Computed values

PET-OMAD-S (machine-learned potential) predicts that Cs2Ni3P2I2 (space group Fmm2, No. 42) ((100)-plane biaxial strain: +0.5%) has a volume of 28.6 Å³ per atom.
MEAM (force field) gives Fe2CoNi (space group P4/mmm) a bulk modulus of 196 GPa.